DFT results

GGA-PBE run on trigonal Ti2HfCN2 (P3m1, #156), neutral nitrogen antisite on the carbon site, 24-atom cell, chemical potentials of the pure elements finished: energy of formation = -1.66 eV